MoO2Br2* → MoOBr2* + O* on Mo(110) precovered with 8.0 O/nm², 1.12 nm² surface supercell
functional: optB88-vdW//rev-vdW-DF2
remark: this method puts whole depositions too far uphill; the layer rearranges into a higher form than its reference, and a lower one may exist; it may split as it lands
reaction energy (each species adsorbed separately): 0.02 eV

the reaction Ru(tmm)(CO)3* → Ru(CO)3* + tmm* on Ru(0001), tmm: trimethylenemethane
functional: RPBE//rev-vdW-DF2
remark: this method puts whole depositions too far uphill
reaction energy (each species adsorbed separately): -1.01 eV

SiH3F(ads) → SiH3(ads) + F(ads) on Si-terminated IrSi(011) (axes b < a < c)
functional: r2SCAN+rVV10//rev-vdW-DF2
remark: not checked against measurements
reaction energy (each species adsorbed separately): -1.97 eV

Si(111), with one H on each top Si atom, etch step (*Si)SiF3 → *SiF + SiF2(g) (SiF2 leaving; once the site has reacted with 2 HF), 1.15 nm² cell
functional: RPBE//r2SCAN+rVV10
remark: r2SCAN+rVV10 missed its lab check on desorption
reaction energy (to the separated products): 1.24 eV
desorption energy of the gaseous product: -0.15 eV

TiN(111), with a full layer of O in the places of the next N, and H on one O in three, reaction O-H* + HfCl4 → O-HfCl3* + HCl at a full inhibitor layer of trimethoxy(propyl)silane (bound by Si(nPr)(OMe)3 + H* → SiC5H13O2* + CH4O; 1.8 per nm²), 1.62 nm² cell
functional: optB88-vdW//r2SCAN+rVV10
remark: not checked against measurements; other bonds change too
reaction energy (from the separated reactants to the adsorbed products): -0.26 eV

non-crystalline HfO2 with 6.7 surface OH groups per square nanometer, reaction O-H* + Hf(NMe2)4 → O-Hf(NMe2)3* + HNMe2 (Hf(NMe2)4 = tetrakis(dimethylamido)hafnium) at a full inhibitor layer of (dimethylamino)trimethylsilane (bound by SiMe3(NMe2) + H* → SiC3H9* + C2H7N; 2.5 per nm²), 1.19 nm² surface unit cell
functional: rev-vdW-DF2//r2SCAN+rVV10
remark: not checked against measurements; a surface atom is drawn up, over an unknown barrier; one patch of a glass that a learned potential made
reaction energy (from the separated reactants to the adsorbed products): -0.24 eV
reaction energy (from the separated reactants to the separated products): -0.01 eV

non-crystalline SiO2 with 4.1 surface OH groups per square nanometer, reaction [C4H9O3P]H* + MoOCl4 → [C4H9O3P]MoOCl3* + HCl at a full inhibitor layer of butylphosphonic acid (bound by BuPO3H2 + OH* → PC4H10O3* + H2O; 3.4 per nm²), 1.45 nm² surface unit cell
functional: HSE06-D3(BJ)//r2SCAN+rVV10
remark: not checked against measurements; a chelated product may be lower; one patch of a glass that a learned potential made; the slab has a lower form
reaction energy (from the separated reactants to the separated products): -0.16 eV

the reaction Ti(N(CH3)2)2(CH3)Cl* + H* → Ti(N(CH3)2)2Cl* + CH4* on Al-terminated γ-TiAl(110)
functional: optB88-vdW//rev-vdW-DF2
remark: this method puts whole depositions too far uphill
reaction energy (each species adsorbed separately): -0.13 eV

Al(CH3)2F(a) → Al(CH3)F(a) + CH3(a) on the tungsten (110) surface
functional: r2SCAN+rVV10//rev-vdW-DF2
remark: this method puts whole depositions too far uphill; a bond is so stretched that an adsorbate may be little more than its pieces
reaction energy (each species adsorbed separately): -0.43 eV

the reaction OH* → H* + O* on Si-terminated C49-TiSi2(021) (axes a < c < b)
functional: r2SCAN+rVV10//rev-vdW-DF2
remark: not checked against measurements
reaction energy (each species adsorbed separately): -0.33 eV

CF3C(O)2CHC(O)CF(O)O(a) → CF3C(O)2CHCO(a) + OCFO(a) on the copper (111) surface
functional: optB88-vdW//rev-vdW-DF2
remark: not checked against measurements
reaction energy (each species adsorbed separately): -1.13 eV

the reaction Al(CH3)2(Cp)* → Al(CH3)2* + (Cp)* on Al/Sc-terminated Al3Sc(111)
functional: optB88-vdW//rev-vdW-DF2
remark: this method puts whole depositions too far uphill
reaction energy (each species adsorbed separately): -0.97 eV

CHCO* → CHC* + O* on Rh(211)
functional: rev-vdW-DF2
remark: not checked against measurements
reaction energy (each species adsorbed separately): -0.33 eV

amorphous Si3N4 with 4.3 NH2 and 4.3 NH per nm², reaction N-H* + HfCl4 → N-HfCl3* + HCl (first ligand exchange), surface cell area 1.16 nm²
functional: rev-vdW-DF2//r2SCAN+rVV10
remark: not checked against measurements; its edge-sharing tetrahedra may be unusually reactive; one patch of a glass that a learned potential made
reaction energy (from the separated reactants to the separated products): -0.45 eV
reaction energy (from the separated reactants to the adsorbed products, before desorption): -0.82 eV
desorption energy of the gaseous product: 0.37 eV

CH2CH2I* → CH2CHI* + H* on Ir(111)
functional: optB88-vdW//rev-vdW-DF2
remark: not checked against measurements
reaction energy (each species adsorbed separately): 0.13 eV

the reaction MoO* → Mo* + O* on Mo/Si-terminated tetragonal MoSi2(110)
functional: r2SCAN+rVV10//rev-vdW-DF2
remark: this method puts whole depositions too far uphill
reaction energy (each species adsorbed separately): 0.21 eV

otherwise H-terminated 4H-SiC(000-1) with bilayer steps, reaction SiH2Cl2(g) → SiHCl2* + H* (dissociative adsorption) at two neighbouring atoms of a step's edge (bare Si and bare Si), surface cell area 2.62 nm²
functional: RPBE//r2SCAN+rVV10
remark: not checked against measurements; a structure isn't fully relaxed; its electronic state is in doubt
reaction energy (from the separated reactants to the product): -2.22 eV

amorphous SiBCN containing 8 atomic percent hydrogen (modeled as Si28B24N54C8H10), reaction B-C + H2O → B-OH + H-C of one molecule with one B-C bond, at one 1.42 Å bond picked for a low transition state, with the attacked B bonded to 1 N and 1 C, and the leaving C to 1 B and 2 Si at angles of 117° and 125° to the bond
functional: PBE0-D3(BJ) on r2SCAN+rVV10 geometries
remark: the same calculation in r2SCAN+rVV10 missed its lab check on reaction energies; the glass is a bond-switching model; this glass's gap and easiest reactions may be those of defects; the molecule splits at another bond first; the attacked bond doesn't fully break
reaction energy (from the free gas and the empty glass, negative if favourable): -2.24 eV